According to r2SCAN+rVV10, the band of the Si-O stretch of OH bonded to Si (mixed with the motion of the slab's own bonds; 4 modes per cell) at the reacting site after the step B-O-H* + HfCl4 → B-O-HfCl3* + HCl (earlier: BCl3 binds at O-H and loses Cl as HCl, then H2O replaces the grafted group's Cl with OH, releasing HCl (twice)) on OH-terminated α-cristobalite SiO2(101) with 4.9 single Si-OH groups per nm² (simulation cell of 1.6 nm²) (remark: the product may have lower forms) has an avg. bond length (stretching bonds) of 1.621 Å, a Cartesian IFC between the bonded atoms in the bond direction of 27.6 eV/Å² and a participation of the named motion in the band of 69 %.

According to ωB97M-V/SMD//B3LYP-D4 with no outer waters, [Ge(C4H4O6)(H2O)] in aqueous solution (distorted trigonal pyramidal, singlet, ligand bound by 1 alcohol O and 1 carboxyl O, protonated at alcohol O and carboxyl O; ligand, in any protonation state: L-tartrate) has a WBI for Ge–O (ligand alcohol donor) of 0.73, a Wiberg bond order of the Ge–O(carboxyl) bond of 0.57 and a Wiberg bond index for Ge–O(aqua) of 0.40.

According to BEEF-vdW on rev-vdW-DF2 geometries, an ordered monolayer of the alkyne C12H5F17 (R-C≡CH → RCC* + ½ H2, R = 1H,1H,2H,2H-perfluorodecyl) on bare Cu(100) (2.25 molecules per nm², 1 per cell) (remark: not checked against measurements) has a per-molecule reaction energy ΔE_r (from the uncoated surface and gaseous reactant, ΔE_r < 0 favorable) of -1.33 eV and a work function of the bare surface of 4.73 eV.

According to LAK on r2SCAN geometries, a Ga atom (bonded to 5 O; 2.42 Å from the defect) at an O vacancy (charge +2; the missing O was bonded to 3 Ga; nearest metals Ga at 1.8 Å, Ga at 2.1 Å, Ga at 2.4 Å, Ga at 2.8 Å and Ga at 3.3 Å) in amorphous Ga2O3 (a-Ga2O3) (remark: such values missed their lab check; a learned potential made the glass; the structure isn't a minimum in HSE06; includes a lasting rearrangement of the glass) has a ⁷¹Ga C_Q of 19.7 MHz.

According to LAK on r2SCAN geometries, a Ga atom (neighbours O at 1.84, 1.85 and 1.97 Å; H at 1.56 Å; nearest metal Zn at 3.06 Å; 1.56 Å from the defect) at interstitial H (charge -1; as H on metal; nearest metals Ga at 1.6 Å, Ga at 2.0 Å, Ga at 2.5 Å, Ga at 3.1 Å and Zn at 3.4 Å) in amorphous ternary oxide containing gallium and zinc in a mole ratio of 2 to 1 (remark: such values missed their lab check; a learned potential made the glass; usually not the lowest form at this charge; the sign means little, as η is near 1) has a ⁷¹Ga C_Q of 18.3 MHz and a quadrupolar asymmetry of 0.94.

At the HSE06 ΔSCF on r2SCAN+rVV10 geometries level, a C atom (bonded to H and 2 C; one of 5 alike) of intact adsorbed SiPh(OMe)3 on hydroxyl-covered monoclinic HfO2(-111) with OH densities of 2.3 nm⁻² (terminal) and 2.3 nm⁻² (bridging) (coverage 0.76 × 10¹⁴ cm⁻²) (remark: not checked against measurements) shows a core-level C 1s binding-energy shift (relative to C bonded to H and 2 C in gaseous SiPh(OMe)3, a mean over 5 such atoms) of -0.76 eV.

According to PBEsol on HSE06 geometries, Co on the Zr site in monoclinic zirconium dioxide (space group P21/c) (charge +1, spin 2, about C1 symmetry, nucleus: O with 1 Co at 2.02 Å and 3 Zr at 2.17 to 2.51 Å, 2.02 Å from the atom with the most spin) (remark: a lower, rearranged state exists; the ground state is unsure; another electronic state than HSE06's) has a ¹⁷O isotropic hyperfine coupling constant of -4.33 MHz, an anisotropic ¹⁷O hyperfine coupling constant b (A∥ = a + 2b) of -1.92 MHz, an oxygen-17 quadrupole coupling constant (QCC) of -3.99 MHz and a Voronoi spin population of the atom of 0.060 electrons.

At the harmonic transition-state theory on optB88-vdW//rev-vdW-DF2 level, the reaction TiCpCl3* → TiCpCl2* + Cl* on Si/Ti-terminated Ti5Si3(0001) (remark: the same calculation in rev-vdW-DF2 missed its lab check on barriers; the program warned about an electronic state; an adsorbate's ring lies on the surface, and has nearly left its metal; the path may rise further; it probably has a faster way to split; only an estimate, as no saddle converged) shows a base-10 logarithm of the per-site reverse rate constant in s⁻¹ at 300 °C and unit coverages of -9.1.

According to r2SCAN, Zn2SnO4 (P4122):Ga_Zn 6.25%, 1.5×10²¹ cm⁻³ (periodic dopant array (neutral), site among 6 O, lattice not relaxed for doping (undoped r2SCAN), site symmetry 2) (remark: not checked against measurements; another form is close in energy, and other methods may prefer it) has an average distance from Ga to its nearest neighbors of 2.019 Å, a shortest Ga nearest-neighbor distance of 1.968 Å, a longest bond distance from Ga to its first coordination shell of 2.084 Å, a distance of Ga from the ideal lattice position of 0.04 Å, a mean undoped-host bond length at the substitution site of 2.123 Å and an average linear lattice strain if the cell were allowed to relax of 0.177 %.

At the ωB97M-V//ωB97X-D3(BJ) level, the gas-phase ion-pair formation e⁻ + BMe3(OMe2) → BMe2(OMe2)⁺ + CH3⁻ + e⁻ (remark: not checked against measurements) shows a thermodynamic threshold (T = 0 K) of 8.31 eV.

At the r2SCAN+rVV10 level, a lone Pt ad-atom on Ir(100) shows a nearest-neighbor Ir distance at the saddle point of the minimum-barrier hop of 2.43 Å, an adatom z coordinate at the saddle point of the easiest hop, with the clean surface's topmost atom at z = 0 of 1.97 Å, a Bader charge in the transition state (TS) of the easiest hop of -0.18 e and an abs(m_s) of the adatom from Hirshfeld partitioning, saddle point of the lowest-barrier hop of 0.00 μ_B.

At the HSE06 level, In on a lattice site complexed with Au on a lattice site in silicon-I (charge +1, spin 1/2, about Cs symmetry, nucleus: Si with 4 Si at 2.33 to 2.36 Å, 6.19 Å from the atom with the most spin, mean of 2 alike) shows a Voronoi spin population of the atom of 0.026 electrons, a PAW-sphere s spin population of the atom of 0.001 electrons, a spin-up minus spin-down p occupation in the atom's PAW sphere of 0.011 electrons and a d-projected spin magnetization within the atom's PAW sphere of 0.001 electrons.

At the r2SCAN level, Au at the Σ13 (431)[-111] symmetric tilt grain boundary in bcc Mo (substituting for Mo 1.7 Å from the boundary plane, one solute atom per 1.01 nm²) (remark: this method missed its lab check) shows an E_seg relative to a substitutional site in bulk Mo (negative if bound) of -0.56 eV.

At the r2SCAN+rVV10 level, the band of the wag of H bonded to Ru and Si (the higher in wavenumber of 2 such; one mode per cell) at the reacting site before the step SiH3* → SiH2* + H* (earlier: SiH4 dissociates at its bond to H) on bare Ru(0001) (1.0 nm² cell) (remark: not checked against measurements; other bonds also changed, which the equation doesn't show) shows an infrared intensity per cell for polarization perpendicular to the surface of 0.0 km/mol.

At the r2SCAN with semicore states level, an O atom (bonded to 4 In at 2.20 to 2.25 Å) in amorphous In2O3 (a-In2O3) (pristine structure from quench run 7) (remark: such values missed their lab check; a learned potential made the glass; the sign means little, as η is near 1) shows a ¹⁷O C_Q of 1.46 MHz.

According to rev-vdW-DF2//r2SCAN+rVV10, the etch step (*N)2(*NH)SiCl + HF(g) + HF(g) → (*N)2SiClF + *NH2 + HF(g) (HF breaking the Si-N back bond (to *NH), with a second HF as the proton's relay) on β-Si3N4(0001) with a mixed termination of 6.0 NH and 6.0 Cl per nm² (in-plane cell area of 1.50 nm²) (remark: r2SCAN+rVV10 missed its lab check on barriers; a higher saddle may lie on the way; the path runs on past a lower adduct) has an activation energy from the adsorbed state of 1.57 eV, an E_TS (relative to separated reactants) of 1.08 eV, an activation energy E_a of the reverse reaction from an intermediate of 0.85 eV and a maximum energy increase from any state to any later state along the reaction path, counting desorption of 1.74 eV.

At the r2SCAN+rVV10 level, a cluster of 3 Pd atoms on the clean (100) surface of distorted cubic TaN (minimum-energy configuration found, non-reacted with the surface) (remark: this method missed its lab check; the slab's magnetism may be an artefact; a soft, vacancy-free slab, unlike the real crystal) shows a cluster binding energy per atom vs. separated adatoms on the surface (positive = bound) of 0.40 eV, a single-atom removal energy, referenced to an isolated adatom on the surface of 0.84 eV and a cluster binding energy per atom with respect to atoms in vacuum (> 0 if bound) of 3.74 eV.

At the ωB97X-D3(BJ) level, the gas-phase Co(CO)3 + CH4 → CoH(CH3)(CO)3 oxidative addition transition state (reaction path with 2S+1 = 2) shows a magnitude of the imaginary wavenumber of 565 cm^-1, a Hirshfeld charge of the first reactant fragment of 0.10 e and an α minus β electron population on the first reactant's atoms of 1.03.

According to optB88-vdW//rev-vdW-DF2, the reaction W((CH3)3CN)2(N(CH3)2)2(g) + 4 N2H4(g) → W(s) + 12 HCN(g) + 17 H2(g) (remark: this method missed its lab check, putting depositions too far uphill) has a reaction energy without zero-point or thermal corrections of 19.95 eV, a ΔG at 200 °C with each gas at 1 bar of -0.33 eV, a ΔG at 300 °C with each gas at 1 bar of -3.63 eV and a ΔG at 400 °C with each gas at 1 bar of -6.96 eV.

At the r2SCAN ΔSCF on r2SCAN+rVV10 geometries level, a Cl atom (bonded to W, and to Si of the surface; one of 2 alike) of intact adsorbed WCl5 on bare NiSi(010), in the setting Pnma, whose b is the shortest axis (coverage 0.89 per nm²) (remark: not checked against measurements; the thin slab distorts; the surface is metastable, as it has a lower form; at best metastable, as a reacted form is lower) shows a Cl 2p3/2 binding energy shift relative to Cl bonded to H in gas-phase HCl (work function of the adsorbate-free surface added) of -3.54 eV, a Cl 2p3/2 BE shift, initial-state part (adsorbate-free surface WF added, reference: Cl bonded to H in gas-phase HCl) of 0.54 eV and a Cl 2p3/2 BE shift due to final-state effects, referenced to Cl bound to H in HCl vapor (WF of the adsorbate-free surface added to the BE) of -4.08 eV.

At the r2SCAN level, a free-standing wire, 0.43 nm across and running along [001], of titanium trialuminide (space group I4/mmm) (Al3Ti-type (D022), 8 atoms per axial period, composition Al6Ti2) (remark: partly reconstructed from the ideal cut; magnetic here, unlike the bulk, perhaps spuriously; another spin state competes) shows a max. site magnetic moment of 1.63 μ_B, a minimum atomic magnetic moment m_min (negative when opposite to the largest moment) of -0.06 μ_B and a signed sum of atomic magnetic moments in the 8-atom cell of 3.14 μ_B.

According to RPBE//rev-vdW-DF2, SiH3SiH2SiH2 adsorbate on the Co/Si-terminated CoSi(100) surface carrying 1.9 C2H5C5H4 per nm² (A = 1.56 nm²) (remark: the same calculation in rev-vdW-DF2 missed its lab check on clean surfaces; an adsorbate has partly split; an adsorbed state may be short-lived; the clean surface was searched harder than the layer; the clean surface's cell may differ in width) has a weakening of adsorption relative to the clean surface (positive if weaker) of 0.55 eV.

At the PBEsol ΔSCF on r2SCAN geometries level, Y on the Ge site complexed with P on the Ge site in quartz-type germania (charge 0, atom: O with 1 P at 1.49 Å and 1 Y at 2.20 Å, 1.5 Å from the defect) (remark: such values missed their lab check) shows an O 1s binding energy shift with respect to the pristine bulk of 0.14 eV.

At the rev-vdW-DF2 level, the band of the antisymmetric deformation of CH3 bonded to N (12 modes per cell) at the reacting site after the step S-H* + Hf(NMe2)4 → S-Hf(NMe2)3* + HNMe2 on dimerized Ge(100)-(2×1) slab with one Ge–SH and one Ge–H bond per dimer (all Ge–SH on the same side of the row) (simulation cell of 1.3 nm²) (remark: the product may have lower forms) shows an intensity-weighted harmonic frequency ΣI_iω_i/ΣI_i of 1441 cm^-1.